| Formula | Symmetry | System | Theory | Remark | Result |
|---|---|---|---|---|---|
| Bi2 Ge1 Te4 | R-3m, #166 | point defect Ti_{Bi}, site fraction 1/8 | HSE06 | doubtful: it includes the strain energy of another functional's geometry | substitution energy E_sub -1.27 eV |
| Au1 Pt3 Si4 Sr2 | P-4m2, #115 | neutral point defect V_{Au}, periodic cell with 40 atoms | r2SCAN | - | average outward displacement of the defect's nearest neighbors -0.048 Å; maximum host-atom displacement 0.086 Å |
| Sc4Ir2In | R-3m | neutral Sc vacancy (10-fold site), 49-atom cell, from the pure elements | HSE06 | doubtful: it includes the strain energy of another functional's geometry | energy of formation 2.44 eV |
| As1 In5 Sb4 | R-3m, #166 | - | HSE12s | - | computed electronic band gap 0.00 eV |
| Ir5Pt | Cmmm | (010) surface, 11.6 Å film | HSE06 | doubtful: it includes the strain energy of another functional's geometry | surface energy γ 3.63 J/m^2 |
| ZrRh5In4 | P4/mmm | (110) surface, 9.2 Å film | r2SCAN | - | D(E) averaged from about 0.2 eV below to about 0.2 eV above EF 0.432 states/eV per atom |
| (110)-oriented Hf4 N4 V1 surface | I4/m, #87 | d_slab = 9.8 Å | r²SCAN+SOC | doubtful: it includes the strain energy of another functional's geometry | surface energy γ 2.88 J/m^2 |
| C1 N3 Ti2 V2 | R-3m, #166 | - | HSE06 | - | computed electronic band gap 0.00 eV |
| C3 Lu2 N6 | R32, #155 | point defect S_{N}, site fraction 1/24 | MACE-MPA-0 (machine-learned potential) | - | substitution energy E_sub 1.27 eV |
| Sn3S2Se4 | P-3m1 | - | r²SCAN+D3(BJ) | - | lattice constant a 3.772 Å; length of lattice vector c 18.46 Å |
| HfCoAl2 | P4/mmm | Ti substituting for Hf, 1 in 8 | optB86b-vdW | - | D(E) averaged from about 0.4 eV below to about 0.4 eV above EF 0.681 states/eV per atom; spin polarization near the Fermi level -2.26 %; maximum atom-resolved spin moment 0.377 Bohr magnetons |
| Cr1 Ga1 In1 O6 Sc1 | R3, #146 | - | PBEsol+U+SOC | - | net magnetic moment μ 0.30 Bohr magnetons per atom |